Computed values

hybrid DFT (HSE06) predicts that LuAgS2 (space group I41/amd) has a V/N of 21 Å³ per atom.
r2SCAN+rVV10 predicts that Ca4Pd3H9 (space group No. 71) has a V/N of 12 Å³ per atom.
DFT (PBEsol) predicts that Ba3SrPd2 (space group No. 164) has a V/N of 42 Å³ per atom.
DFT (r2SCAN) predicts that TlCuHgSe2 (space group No. 62) has a V/N of 24 Å³ per atom.
DFT (r2SCAN) predicts that Zr2Ti3Tc2Zn (space group P4/mmm) has a V/N of 17 Å³ per atom.
DFT (r2SCAN) gives Hf2Hg (space group No. 139) a V/N of 22 Å³ per atom.
DFT (r2SCAN) predicts that Ni2TiAl (space group Fm-3m) has a V/N of 12 Å³ per atom.
hybrid DFT (HSE06) gives Ba4Hf3PoO12 (space group R-3) a V/N of 15 Å³ per atom.
DFT (r2SCAN) gives Li2HgSiO4 (space group No. 62) a V/N of 11 Å³ per atom.
DFT (r2SCAN) predicts that SrMgTl2 (space group No. 225) has a V/N of 28 Å³ per atom.
hybrid DFT (HSE06) predicts that cadmium gallate spinel has a V/N of 11 Å³ per atom.
DFT (r2SCAN) gives Li2Mg2AgGa5 (space group No. 84) a V/N of 17 Å³ per atom.